AsNiSi3 (space group No. 164) by DFT-r2SCAN -> formation energy -0.23 eV/atom